Simulation summary

Electrons in Ag2SiSe3 (space group Cc) was studied in HSE06 + spin-orbit coupling, where its Seebeck coefficient at 300 K (doping 1e+18 per cm³) equals -298 μV/K, its Seebeck coefficient at 300 K (doping 1e+19 per cm³) equals -124 μV/K and its Seebeck coefficient at 300 K (doping 1e+20 per cm³) equals -33 μV/K.
Within HSE06 + spin-orbit coupling, electrons in PdO2 (space group Pnnm) is found to have a Seebeck coefficient at 300 K (doping 1e+18 per cm³) of -607 μV/K, a Seebeck coefficient at 300 K (doping 1e+19 per cm³) of -412 μV/K, a Seebeck coefficient at 300 K (doping 1e+20 per cm³) of -243 μV/K and a Seebeck coefficient at 300 K (doping 1e+21 per cm³) of -110 μV/K.
Within r²SCAN + spin-orbit coupling, holes in Sr2CaIn2As4 (space group C2/m) (remark: The undoped crystal's own electrons and holes change the coefficient by 10 μV/K or more up to 10¹⁸ per cm³ at 600 K and up to 10¹⁹ at 900 K, and the second set's often at heavier doping and lower temperature too. Those values, of which some even have their sign reversed, hang on the gap, and on giving electrons and holes the same relaxation time. r2SCAN usually makes a gap too narrow. HSE06 gives these bands a gap of 0.73 eV) is found to have a Seebeck coefficient at 300 K (doping 1e+18 per cm³) of 499 μV/K, a Seebeck coefficient at 300 K (doping 1e+19 per cm³) of 302 μV/K, a Seebeck coefficient at 300 K (doping 1e+20 per cm³) of 121 μV/K and a Seebeck coefficient at 300 K (doping 1e+21 per cm³) of 40 μV/K.
Free carriers (electrons) in Ca2(SO3)(SO4) (space group No. 2) was studied in r²SCAN + spin-orbit coupling, where its Seebeck coefficient at 300 K (doping 1e+18 per cm³) equals -636 μV/K, its Seebeck coefficient at 300 K (doping 1e+19 per cm³) equals -438 μV/K, its Seebeck coefficient at 300 K (doping 1e+20 per cm³) equals -246 μV/K and its Seebeck coefficient at 300 K (doping 1e+21 per cm³) equals -86 μV/K.
Electrons in SrLa2HfO6 (space group R3) was studied in HSE06 + spin-orbit coupling, where its Seebeck coefficient at 300 K (doping 1e+18 per cm³) equals -412 μV/K, its Seebeck coefficient at 300 K (doping 1e+19 per cm³) equals -222 μV/K, its Seebeck coefficient at 300 K (doping 1e+20 per cm³) equals -76 μV/K and its Seebeck coefficient at 300 K (doping 1e+21 per cm³) equals -40 μV/K.
Electrons in AgCuS (space group Cmcm) was studied in HSE06 + spin-orbit coupling, where its Seebeck coefficient at 300 K (doping 1e+18 per cm³) equals -458 μV/K, its Seebeck coefficient at 300 K (doping 1e+19 per cm³) equals -263 μV/K, its Seebeck coefficient at 300 K (doping 1e+20 per cm³) equals -114 μV/K and its Seebeck coefficient at 300 K (doping 1e+21 per cm³) equals -54 μV/K.
Valence-band holes in Cu2ZnSiSe2S2 (space group No. 5) was studied in r²SCAN + spin-orbit coupling, where its Seebeck coefficient at 300 K (doping 1e+18 per cm³) equals 566 μV/K, its Seebeck coefficient at 300 K (doping 1e+19 per cm³) equals 370 μV/K, its Seebeck coefficient at 300 K (doping 1e+20 per cm³) equals 188 μV/K and its Seebeck coefficient at 300 K (doping 1e+21 per cm³) equals 91 μV/K.
Free carriers (electrons) in LiYSiO4 (space group No. 14) was studied in HSE06 + spin-orbit coupling, where its Seebeck coefficient at 300 K (doping 1e+18 per cm³) equals -422 μV/K, its Seebeck coefficient at 300 K (doping 1e+19 per cm³) equals -230 μV/K and its Seebeck coefficient at 300 K (doping 1e+20 per cm³) equals -79 μV/K.